LaAlSeS (space group Pm, No. 6) by PBEsol → static dielectric constant 29
ScGe2NbO6 (space group Amm2, No. 38) by PBEsol → static dielectric constant 25
RhAsTe (space group P2_13, No. 198) by PBEsol (remark: doubtful) → static dielectric constant 32
SrBiBO4 (space group C2/m), on the lattice of BaBiBO4 by r2SCAN → static dielectric constant 21